cubic double perovskite Sr2MnWO6 (Fm-3m): theory against experiment

Lattice constant a. Calculations give 8.043 Å with HSE06 hybrid DFT and 8.05 Å with r2SCAN meta-GGA. In the lab it is 8.01 Å (cubic, (NH4)3FeF6 type).

Néel temperature. Calculations give 14 K with r2SCAN+U. In the lab it is 10 K (cubic, (NH4)3FeF6 type).

Density. Calculations give 6.511 g/cm³ with HSE06 hybrid DFT, 6.48 g/cm³ with r2SCAN+U and 6.494 g/cm³ with r2SCAN meta-GGA. Experiment gives 6.59 g/cm³ (cubic, (NH4)3FeF6 type, calculated from lattice constant).